orthorhombic Hf2Co5B4 [Fmmm] by DFT (r2SCAN) => density of states at the Fermi level 0.45 per eV per atom